DFT results

At the r²SCAN+rVV10 level, MgCd2S3 (space group Immm) shows a ρ of 4.96 g cm⁻³, an energy above the convex hull of competing phases of 45 meV/atom and an E_coh of 3.33 eV atom⁻¹.
According to r²SCAN+rVV10, monoclinic Rb₂Fe₃Te₄ (space group P2) has a ρ of 5.25 g cm⁻³ and an E_coh of 3.47 eV atom⁻¹.
According to r²SCAN, monoclinic PbCdOCl₂ (space group C2/m) has a ρ of 6.07 g cm⁻³, an energy above the convex hull of competing phases of 2 meV/atom and an E_coh of 3.25 eV atom⁻¹.
According to r²SCAN, Cu3TeS3Cl (space group R3m) has a ρ of 4.67 g cm⁻³, an energy above the convex hull of competing phases of 23 meV/atom and an E_coh of 3.32 eV atom⁻¹.
At the r²SCAN level, rhombohedral Gd₄C₂NF (space group R-3m) shows a ρ of 8.52 g cm⁻³, an energy above the convex hull of competing phases of 27 meV/atom, an E_coh of 6.00 eV atom⁻¹ and a DOS at the Fermi level of 0.04 per eV per atom.
According to r²SCAN+rVV10, orthorhombic ZrSnS₃ (space group Pnma) has a ρ of 4.24 g cm⁻³, an energy above the convex hull of competing phases of -15 meV/atom and an E_coh of 5.04 eV atom⁻¹. Experiment gives it a density of 4.302 g/cm³ (orthorhombic, calculated from X-ray cell).
According to r²SCAN+rVV10, RbCo2TaS4 (space group Cm) has a ρ of 3.93 g cm⁻³, an energy above the convex hull of competing phases of 100 meV/atom and an E_coh of 4.82 eV atom⁻¹.
According to r²SCAN+U, O3-sodium ferrite has a ρ of 4.33 g cm⁻³ and an energy above the convex hull of competing phases of -53 meV/atom. When NaFeO2 (phase not stated) is measured, the density is 4.05 g/cm³.
At the r²SCAN level, orthorhombic gadolinium orthoferrite (space group Pnma) shows a ρ of 7.56 g cm⁻³ and an E_coh of 6.20 eV atom⁻¹. Measurements on it find a density of 7.531 g/cm³ (perovskite, from unit-cell volume).
According to GGA-PBE, tetragonal LaIrP (space group I4₁md) has a ρ of 9.64 g cm⁻³, an energy above the convex hull of competing phases of -50 meV/atom, an E_coh of 6.21 eV atom⁻¹ and a DOS at the Fermi level of 0.58 per eV per atom.
At the r²SCAN level, orthorhombic Rb₂PbBi₂ (space group Ibam) (spin-restricted) shows a ρ of 5.54 g cm⁻³ and an E_coh of 2.10 eV atom⁻¹.
At the r²SCAN level, orthorhombic gadolinium sesquisulfide (space group Pnma) shows a ρ of 6.13 g cm⁻³, an energy above the convex hull of competing phases of -36 meV/atom and an E_coh of 5.73 eV atom⁻¹. As measured, it has a density of 6.15 g/cm³ (orthorhombic).
According to r²SCAN, KPt2P (space group P4/nmm) has a ρ of 8.36 g cm⁻³, an E_coh of 4.43 eV atom⁻¹ and a DOS at the Fermi level of 0.26 per eV per atom.
At the r²SCAN level, ThPtPb (space group F-43m) shows a ρ of 13.04 g cm⁻³, an energy above the convex hull of competing phases of -75 meV/atom and an E_coh of 5.85 eV atom⁻¹.
At the r²SCAN+rVV10 level, triclinic Ti₂NbBr₆ (space group P-1) shows a ρ of 4.90 g cm⁻³ and an E_coh of 4.04 eV atom⁻¹.
According to r²SCAN+U, tetragonal K₂CrHCl₄ (space group P4/mmm) has a ρ of 2.30 g cm⁻³.